Calculated properties

According to HSE06 hybrid DFT, an Ag atom occupying a Hf lattice site in HZO (HfZrO4) (space group Pc) (polar orthorhombic phase, Hf and Zr in alternate (001) planes, charge -2, spin 1/2, about C1 symmetry, nucleus: O with 2 Zr at 2.11 to 2.29 Å and 2 Hf at 2.15 to 2.24 Å, 4.5 Å from the atom with the most spin) has a smallest-magnitude principal value of the ¹⁷O hyperfine tensor of -1.85 MHz, a ¹⁷O HFC principal value A_ii (second largest in magnitude) of -1.88 MHz, an oxygen-17 hyperfine interaction tensor eigenvalue farthest from zero of -7.38 MHz and a core-polarisation term of the isotropic ¹⁷O HFCC of 1.41 MHz.
At the RPBE//r2SCAN+rVV10 level, tetragonal SrTiO3(001) with a TiO2 top layer, originally bare, after O-to-Br substitution of 5.0 O per nm² at 2 Br per replaced O (1.21 nm² supercell) (remark: a rebuilt layer, which a real surface needn't reach) shows an E_vac(modified) − E_vac(unmodified), each relative to the potential deep in the slab of 1.06 eV.
At the r2SCAN meta-GGA level, C on Si's site next to interstitial Na in diamond cubic Si (space group Fd-3m) (net spin 1 μB at charge 0 and 0 μB at charge -1) (remark: one charge is never the lowest (negative U); the pair isn't bound at some charges; such values missed their lab check) shows an emission linewidth at 0 K for hole capture by the -1 charge state of 0.10 eV.
At the HISS level, a pair made of a C atom occupying a Si lattice site and a Ge atom occupying a Si lattice site in quartz (silica) (space group P3_221) (spin state with total moment 1 μB for defect charge +1 and 0 μB for defect charge 0) (remark: such values missed their lab check) shows a vertical photoluminescence energy for electron capture at charge +1 of 4.43 eV and a Franck-Condon photoionization energy for hole release from charge +1 of 4.55 eV.